| Formula | Space group | Functional | Atomic volume [Å3/atom] |
|---|---|---|---|
| RbNaGe2O5 | P21/c | HSE | 16.7 |